{"formula": "K3Nb(O2)4", "sg": "I-42m", "xc": "r2SCAN", "piezoelectric stress coefficient e_33 maximized over crystal orientation [C/m²]": 0.38, "longitudinal piezoelectric d constant maximised over direction [pC/N]": 12.5, "absolute hydrostatic piezoelectric constant d_h [pC/N]": 0.0, "highest longitudinal piezoelectric coefficient g [mV m/N]": 136, "maximum effective transverse piezoelectric coefficient e_31,f [C/m²]": 0.88}